{"formula": "monoclinic ZrHfO4", "sg": "No. 7", "case": "H interstitial adjacent to the H interstitial, polar orthorhombic phase, alternating Hf and Zr (001) layers, charge state 0, C1 symmetry", "xc": "PBEsol at r2SCAN's lattice", "length of the defect's H-H bond [Å]": 0.776}
{"formula": "4H-SiC", "sg": "No. 186", "case": "H interstitial adjacent to the H interstitial, 4H, q = 0, point group C3v", "xc": "PBEsol at r2SCAN's lattice", "length of the defect's H-H bond [Å]": 0.779}